Simulation summary

Crystal  Space group  Functional  Remark  Result
Ca8IrPd2  Cm  r2SCAN  -  ΔEf -0.35 eV atom⁻¹
ordered Sr0.5Ca0.5AgP  P-3m1  r2SCAN  -  Ag 4d electron count per atom (filled states) 9.8; normalized first moment of the occupied Ag 4d projected density of states about the VBM -5.73 eV; P 3p electron count per atom (filled states) 4.7; normalized first moment of the occupied P 3p projected density of states about the VBM -3.08 eV
PdPt14Ge  Cmmm  r2SCAN  -  density of states at the Fermi energy including spin-orbit interaction 1.00 per eV per atom
Yb2HfH8  Imm2  r2SCAN  -  electron effective mass for density of states calculations 2.3 mₑ; Nc at 300 K 8.6e+19 cm⁻³; ΔE to next CB 1.98 eV; hole effective mass 5.5 mₑ; effective hole mass for density of states calculations 4.1 mₑ; effective DOS Nv (T = 300 K) 2.1e+20 cm⁻³
Tl2TcBr4Cl2  C2/m  r2SCAN+rVV10  -  electron effective mass for density of states calculations 1.6 mₑ; Nc at 300 K 4.9e+19 cm⁻³; CB1–CB2 separation within the CBM spin channel 0.22 eV; hole effective mass 2.1 mₑ; effective hole mass for density of states calculations 2.0 mₑ; effective DOS Nv (T = 300 K) 6.9e+19 cm⁻³
Ba2AuBi5  I4mm  r2SCAN+rVV10  -  reflectivity for light of wavelength 450 nm 54 %; reflectivity for light of wavelength 550 nm 58 %; reflectivity for light of wavelength 633 nm 63 %; reflectivity for light of wavelength 650 nm 64 %
AlAsS3  C2/m  r2SCAN+rVV10  elastically unstable  single-crystal elastic constant C44 -16.1 GPa; single-crystal elastic constant C55 19.3 GPa; single-crystal elastic constant C66 10.9 GPa; single-crystal elastic constant C15 -2.2 GPa; single-crystal elastic constant C25 0.0 GPa; single-crystal elastic constant C35 -5.3 GPa
ordered NiPtSn0.5Si0.5  P4mm  r2SCAN  -  N_3d(EF) of Ni in states/(eV·Ni atom) 0.25; N_5d(EF) of Pt in states/(eV·Pt atom) 0.14; N_5s(EF) of Sn in states/(eV·Sn atom) 0.031; N_5p(EF) of Sn in states/(eV·Sn atom) 0.14; N_3p(EF) of Si in states/(eV·Si atom) 0.19
AgBi2RhO6  R3  r2SCAN  -  me* in the ab plane 0.78 mₑ; electron effective mass along c 0.88 mₑ
Hf3Ni4Ge4  Immm  r2SCAN  -  Hf 5d electron count per atom (filled states) 3.2; barycentre of the filled part of the Hf 5d band referenced to the Fermi energy -3.07 eV; Ni 3d electron count per atom (filled states) 8.9; barycentre of the filled part of the Ni 3d band referenced to the Fermi energy -2.37 eV; Ge 4s electron count per atom (filled states) 1.3; barycentre of the filled part of the Ge 4s band referenced to the Fermi energy -9.87 eV
Ca5Zn2Sn  I4/mcm  r2SCAN  -  minimum Zn–Zn interatomic distance 2.47 angstrom; Ca–Zn nearest-neighbor distance 3.19 angstrom; Ca–Sn nearest-neighbor distance 3.35 angstrom
AgCu2Se2  P-3m1  r2SCAN+rVV10  -  λ_dip (reflectance) 640 nm; reflectance at the dip 11 %